DFT results

Formula & Space group & Case & Functional & Surface energy γ of the lowest-energy face in its most stable termination at the nitrogen-rich limit [J/m^2] & Work function of the most stable termination of the lowest-energy surface in the N-rich limit [eV] \\
\hline
MgZrTa2N4 & P-3m1 & rich: N & DFT (r2SCAN) & 2.00 & 2.75 \\